{"compound": "ordered WS0.75SeTe0.25", "space_group": "P3m1", "method": "HSE03", "calculated minimum direct band gap [eV]": 0.966}
{"compound": "ordered Ga0.5Al0.5Sb", "space_group": "R3m", "method": "PBE+D3(BJ)", "calculated minimum direct band gap [eV]": 0.148}